DFT results

hybrid DFT (HSE06) run on NaSr2LaSe4 in #10, in the NaSr2LaS4 lattice finished: lowest optical phonon at the zone centre (negative if imaginary) = 59.89 cm⁻¹
r²SCAN+rVV10 run on MgMoSe4 in #15, +1.5% (010) biaxial strain finished: lowest optical phonon at the zone centre (negative if imaginary) = -43.12 cm⁻¹
DFT-LDA run on Ti3Ge in #223 finished: lowest optical phonon at the zone centre (negative if imaginary) = 136.6 cm⁻¹
DFT (r2SCAN) run on Sr2Ni2Si5Ge in #38, under 4 GPa pressure finished: lowest optical phonon at the zone centre (negative if imaginary) = 113.9 cm⁻¹
DFT-LDA run on Cd4SSe2Te in P-4m2 finished: lowest optical phonon at the zone centre (negative if imaginary) = 31.27 cm⁻¹
DFT (PBEsol) run on Pb4SnTe5 in Immm finished: lowest optical phonon at the zone centre (negative if imaginary) = 27.81 cm⁻¹
DFT (PBEsol) run on CaNiSe2 in Cmcm finished: lowest optical phonon at the zone centre (negative if imaginary) = -63.23 cm⁻¹
hybrid DFT (HSE06) run on CdO in #87, +3.6% strain along [100], no Poisson relaxation finished: lowest optical phonon at the zone centre (negative if imaginary) = 50.54 cm⁻¹
MACE-MPA-0 (machine-learned potential) run on chalcopyrite CdSnP2 in I-42d, +4.5% shear strain between [001] and [100] finished: lowest optical phonon at the zone centre (negative if imaginary) = 51.75 cm⁻¹
hybrid DFT (HSE06) run on YNiSi in P4/nmm finished: lowest optical phonon at the zone centre (negative if imaginary) = 65.21 cm⁻¹
PET-MAD-S 1.6 (machine-learned potential) run on TaGaP in #129 finished: lowest optical phonon at the zone centre (negative if imaginary) = 105.3 cm⁻¹
DFT (PBEsol) run on rutile NbO2 in P42/mnm, on the lattice of MoO2 finished: lowest optical phonon at the zone centre (negative if imaginary) = -69.24 cm⁻¹